Compound & System & Functional & Remark & Stable charge across the gap of amorphous InGa3Zn2O8 [e] \\
\hline
Ti on Ga's site near the interface of amorphous Al2O3 on amorphous InGa3Zn2O8 & 0.4 Å into the amorphous InGa3Zn2O8 from interface 1, at a site bonded to 4 O & DFT (r2SCAN) & one site in one model; shallow levels aren't counted & 1 \\